{"compound": "clean InAs(001)-β2(2×4)", "system": "neutral Sb atom on As's site, 2.96 nm² cell", "method": "r²SCAN+rVV10", "remark": "this method missed its lab check", "E_seg(L7→L1), negative for favourable segregation [eV]": -0.39, "segregation energy from the seventh atomic layer to the third atomic layer (a fourfold site) (negative if favourable) [eV]": -0.29, "segregation energy from the seventh atomic layer to the third atomic layer (a threefold site next to one anion) (negative if favourable) [eV]": -0.44, "E_seg, 7th → 5th atomic layer, negative if favorable [eV]": -0.13}
{"compound": "clean (001) surface of GaAs in the β2(2×4) structure", "system": "neutral N atom on As's site, 2.55 nm² cell", "method": "RPBE//r²SCAN+rVV10", "remark": "r2SCAN+rVV10 missed its lab check", "E_seg(L7→L1), negative for favourable segregation [eV]": 0.26, "segregation energy from the seventh atomic layer to the third atomic layer (a fourfold site) (negative if favourable) [eV]": -0.40, "segregation energy from the seventh atomic layer to the third atomic layer (a threefold site next to one anion) (negative if favourable) [eV]": 0.24, "E_seg, 7th → 5th atomic layer, negative if favorable [eV]": -0.27}
{"compound": "clean GaAs(001)-β2(2×4)", "system": "neutral S atom on As's site, 2.55 nm² cell", "method": "r²SCAN+rVV10", "remark": "this method missed its lab check; the reference has a trapped carrier, so it depends on that one's depth", "E_seg(L7→L1), negative for favourable segregation [eV]": -0.44, "segregation energy from the seventh atomic layer to the third atomic layer (a fourfold site) (negative if favourable) [eV]": -0.47, "E_seg, 7th → 5th atomic layer, negative if favorable [eV]": -0.25}